First-principles data

Crystal; Space group; measured; Theory; Result
Rb2Pt2Ge; I4/mmm, #139; -; optB86b-vdW; "crystal density 7.69 g/cm³; E_compound − E_competing phases 146 meV/atom; DOS at the Fermi level 0.40 per eV per atom"
Rh3ZnAl2; P-3m1, #164; -; r2SCAN; "crystal density 8.98 g/cm³; E_compound − E_competing phases -2 meV/atom; crystal binding energy relative to isolated atoms 5.14 eV per atom; DOS at the Fermi level 0.20 per eV per atom"
Ti3B4; Immm, #71; density = 4.56 g/cm³ (orthorhombic, theoretical (X-ray) density); r2SCAN; "crystal density 4.58 g/cm³; E_compound − E_competing phases -3 meV/atom; crystal binding energy relative to isolated atoms 6.54 eV per atom; DOS at the Fermi level 0.30 per eV per atom"
Mn6Co5Ga; Cmmm, #65; -; r2SCAN; "crystal density 7.82 g/cm³; E_compound − E_competing phases 26 meV/atom; crystal binding energy relative to isolated atoms 4.01 eV per atom; DOS at the Fermi level 0.39 per eV per atom"
PtGaSn; P4/nmm, #129; -; r2SCAN+rVV10; "crystal density 10.77 g/cm³; E_compound − E_competing phases 21 meV/atom; crystal binding energy relative to isolated atoms 4.72 eV per atom; DOS at the Fermi level 0.29 per eV per atom"
RbClF; P4/mmm, #123; -; r2SCAN+rVV10; "crystal density 3.22 g/cm³; E_compound − E_competing phases 71 meV/atom; crystal binding energy relative to isolated atoms 2.98 eV per atom"
Sc11Ge10; I4/mmm, #139; -; r2SCAN+rVV10; "crystal density 5.06 g/cm³; E_compound − E_competing phases 16 meV/atom; crystal binding energy relative to isolated atoms 5.06 eV per atom; DOS at the Fermi level 0.52 per eV per atom"
K2CuSb; Cmcm, #63; -; r2SCAN; "crystal density 3.37 g/cm³; E_compound − E_competing phases 14 meV/atom; crystal binding energy relative to isolated atoms 2.45 eV per atom"
Mn3Fe3Ga2; Pmmm, #47; -; r2SCAN; "crystal density 7.50 g/cm³; E_compound − E_competing phases 35 meV/atom; crystal binding energy relative to isolated atoms 3.78 eV per atom; DOS at the Fermi level 0.40 per eV per atom"
BaPd2PbAs; I4/mmm, #139; -; r2SCAN; "crystal density 8.99 g/cm³; E_compound − E_competing phases 20 meV/atom; crystal binding energy relative to isolated atoms 3.92 eV per atom; DOS at the Fermi level 0.37 per eV per atom"
MgAl2GeN4; I-42m; -; r2SCAN+rVV10; "crystal density 3.91 g/cm³; E_compound − E_competing phases 36 meV/atom; crystal binding energy relative to isolated atoms 5.27 eV per atom"
tetragonal SrBi2Ta2O9; -; SrBi2Ta2O9 (orthorhombic layered perovskite, Cmc21): density = 8.785 g/cm³ (theoretical density from lattice constants); r2SCAN+rVV10; "crystal density 9.04 g/cm³; E_compound − E_competing phases 16 meV/atom; crystal binding energy relative to isolated atoms 6.17 eV per atom"